Calculated properties

Compound; Case; Method; Remark; log₁₀ of the forward rate constant kf (s⁻¹) at 200 °C; log₁₀ of the forward rate constant kf (s⁻¹) at 300 °C; log₁₀ of the forward rate constant kf (s⁻¹) at 400 °C; log10 of the reverse rate constant in s⁻¹ at 300 °C, per site at unit coverages
reaction RuO(dmpd)* → Ru(dmpd)* + O* on Ru(10-11); dmpd: 2,4-dimethylpentadienyl; harmonic transition-state theory on r2SCAN+rVV10//rev-vdW-DF2; the same calculation in rev-vdW-DF2 missed its lab check on barriers; 10.6; 11.0; 11.3; 6.0